Computed values

CCSD(T)//ωB97X-D3(BJ) predicts that the gas-phase dissociative ionization e⁻ + ZnH(OEt) → Zn(OEt) + H⁺ + 2 e⁻ (remark: not checked against measurements) has a thermochemical onset at 0 K of 17.07 eV.
B2GP-PLYP-D3(BJ)//ωB97X-D3(BJ) predicts that the gas-phase dissociative ionization e⁻ + SnEtCl2 → SnEtCl + Cl⁺ + 2 e⁻ (remark: not checked against measurements) has a thermochemical onset at 0 K of 15.44 eV.
ωB97M-V//ωB97X-D3(BJ) predicts that the gas-phase dissociative ionization e⁻ + Ti(SiH3)Cl3 → TiCl3⁺ + SiH3 + 2 e⁻ (remark: not checked against measurements) has a thermochemical onset at 0 K of 10.77 eV.
r²SCAN-D4//ωB97X-D3(BJ) gives the AsF⁺ + Cl + 2e⁻ channel in electron ionization of gaseous AsFCl (remark: not checked against measurements) a thermochemical onset at 0 K of 12.87 eV.
ωB97M-V//ωB97X-D3(BJ) predicts that the gas-phase dissociative ionization e⁻ + LiBr → Li⁺ + Br + 2 e⁻ (remark: not checked against measurements) has a thermochemical onset at 0 K of 9.53 eV.
r²SCAN-D4//ωB97X-D3(BJ) gives the gas-phase dissociative electron attachment e⁻ + MgCl(OtBu) → MgCl⁻ + OtBu (remark: not checked against measurements) a thermochemical onset at 0 K of 2.49 eV.
CCSD(T)//ωB97X-D3(BJ) gives the gas-phase ion-pair formation e⁻ + GaHMeCl → GaHMe⁺ + Cl⁻ + e⁻ (remark: not checked against measurements) a thermochemical onset at 0 K of 7.57 eV.
B2GP-PLYP-D3(BJ)//ωB97X-D3(BJ) predicts that the electron-induced dipolar dissociation of gaseous MgClBr into Br⁻ and MgCl⁺ (remark: not checked against measurements) has a thermochemical onset at 0 K of 8.57 eV.
ωB97M-V//ωB97X-D3(BJ) predicts that the electron-attachment-induced cleavage of vapor-phase WOBr into neutral WO and the atomic bromine anion (remark: not checked against measurements; a ground state's spin is unsure) has a thermochemical onset at 0 K of 0.47 eV.
B2GP-PLYP-D3(BJ)//ωB97X-D3(BJ) predicts that the gas-phase ion-pair formation e⁻ + GaCl(NMe2)2 → Ga(NMe2)2⁺ + Cl⁻ + e⁻ (remark: not checked against measurements) has a thermochemical onset at 0 K of 7.17 eV.
B2GP-PLYP-D3(BJ)//ωB97X-D3(BJ) predicts that the reaction Pt(CO)2(PH3)(g) + e⁻ → Pt(CO)(PH3)⁺(g) + CO(g) + 2e⁻ (remark: not checked against measurements) has a thermochemical onset at 0 K of 9.21 eV.
CCSD(T)//ωB97X-D3(BJ) predicts that the gas-phase ion-pair formation e⁻ + CoCp → Co⁺ + Cp⁻ + e⁻ (remark: not checked against measurements) has a thermochemical onset at 0 K of 9.06 eV.
B2GP-PLYP-D3(BJ)//ωB97X-D3(BJ) predicts that the electron-attachment-induced cleavage of vapor-phase SiCl3(OSiH3) into neutral SiCl2(OSiH3) and the atomic chlorine anion (remark: not checked against measurements) has a thermochemical onset at 0 K of 1.23 eV.
r²SCAN-D4//ωB97X-D3(BJ) predicts that the gas-phase dissociative ionization e⁻ + Bi(OMe)3 → Bi(OMe)2 + OCH3⁺ (rearranged) + 2 e⁻ (remark: not checked against measurements) has a thermochemical onset at 0 K of 10.05 eV.
r²SCAN-D4//ωB97X-D3(BJ) predicts that the gas-phase dissociative ionization e⁻ + RuCp(allyl) → RuCp + allyl⁺ + 2 e⁻ (remark: not checked against measurements) has a thermochemical onset at 0 K of 12.17 eV.
r²SCAN-D4//ωB97X-D3(BJ) gives the gas-phase ion-pair formation e⁻ + Cu(OiPr) → Cu⁻ + OiPr⁺ (rearranged) + e⁻ (remark: not checked against measurements) a thermochemical onset at 0 K of 7.09 eV.
PBE0-D3(BJ)//ωB97X-D3(BJ) predicts that the electron-induced dipolar dissociation of gaseous SnF(OH) into F⁻ and Sn(OH)⁺ (remark: not checked against measurements) has a thermochemical onset at 0 K of 8.71 eV.
B2GP-PLYP-D3(BJ)//ωB97X-D3(BJ) gives the gas-phase ion-pair formation e⁻ + Fe(CO)4(NCMe) → Fe(CO)4⁻ + MeCN⁺ + e⁻ (NCMe: acetonitrile) (remark: not checked against measurements; the double hybrid and the other functionals disagree; spin-contaminated) a thermochemical onset at 0 K of 12.39 eV.
ωB97M-V//ωB97X-D3(BJ) predicts that the gas-phase ion-pair formation e⁻ + ZnMe(CH2tBu) → ZnMe⁻ + CH2tBu⁺ (rearranged) + e⁻ (remark: not checked against measurements) has a thermochemical onset at 0 K of 8.59 eV.
PBE0-D3(BJ)//ωB97X-D3(BJ) gives the gas-phase ion-pair formation e⁻ + Ni(MeCp)(OH) → Ni(MeCp)⁺ + OH⁻ + e⁻ (remark: not checked against measurements; a ground state's spin is unsure) a thermochemical onset at 0 K of 9.06 eV.
r²SCAN-D4//ωB97X-D3(BJ) gives the gas-phase ion-pair formation e⁻ + RuCp(allyl)(CO) → Ru(allyl)(CO)⁺ + Cp⁻ + e⁻ (remark: not checked against measurements) a thermochemical onset at 0 K of 9.48 eV.
r²SCAN-D4//ωB97X-D3(BJ) gives the gas-phase ion-pair formation e⁻ + Ga(iPr)2 → Ga(iPr)⁺ + iPr⁻ + e⁻ (remark: not checked against measurements) a thermochemical onset at 0 K of 8.39 eV.
r²SCAN-D4//ωB97X-D3(BJ) predicts that the gas-phase dissociative ionization e⁻ + FeH(CO)4 → FeH(CO)3⁺ + CO + 2 e⁻ (remark: not checked against measurements) has a thermochemical onset at 0 K of 10.01 eV.
PBE0-D3(BJ)//ωB97X-D3(BJ) gives the gas-phase dissociative electron attachment e⁻ + MoCl4(PMe3)2 → MoCl4(PMe3)⁻ + PMe3 (remark: not checked against measurements) a thermochemical onset at 0 K of -1.17 eV.
CCSD(T)//ωB97X-D3(BJ) predicts that the gas-phase ion-pair formation e⁻ + TaCl2(NMe2) → TaCl(NMe2)⁺ + Cl⁻ + e⁻ (remark: not checked against measurements; a ground state's spin is unsure) has a thermochemical onset at 0 K of 7.97 eV.
CCSD(T)//ωB97X-D3(BJ) predicts that the gas-phase dissociative ionization e⁻ + IrFCl2 → IrCl2⁺ + F + 2 e⁻ (remark: not checked against measurements) has a thermochemical onset at 0 K of 13.13 eV.
B2GP-PLYP-D3(BJ)//ωB97X-D3(BJ) predicts that the gas-phase reaction e + SbHBr → SbBr + H⁺ + 2e (remark: not checked against measurements) has a thermochemical onset at 0 K of 15.99 eV.
r²SCAN-D4//ωB97X-D3(BJ) gives the gas-phase reaction e + FCN → CF + N⁺ + 2e (parent molecule: cyanogen fluoride) a thermochemical onset at 0 K of 21.93 eV.
ωB97M-V//ωB97X-D3(BJ) predicts that the dissociative attachment process e + CHClBrI → Br + CHClI⁻ in the gas phase (remark: not checked against measurements) has a thermochemical onset at 0 K of 0.79 eV.
ωB97M-V//ωB97X-D3(BJ) gives the gas-phase ion-pair formation e⁻ + Sb(SiMe3)2 → Sb(SiMe3)⁻ + SiMe3⁺ + e⁻ (remark: not checked against measurements) a thermochemical onset at 0 K of 7.14 eV.
ωB97M-V//ωB97X-D3(BJ) predicts that the gas-phase dissociative electron attachment e⁻ + Ni(CO)(CNMe) → Ni(CNMe)⁻ + CO (CNMe: methyl isocyanide) (remark: not checked against measurements; the double hybrid and the other functionals disagree; spin-contaminated) has a thermochemical onset at 0 K of 1.91 eV.
B2GP-PLYP-D3(BJ)//ωB97X-D3(BJ) gives the gas-phase dissociative electron attachment e⁻ + Mg(SiH3)Cl → Mg(SiH3)⁻ + Cl (remark: not checked against measurements) a thermochemical onset at 0 K of 3.63 eV.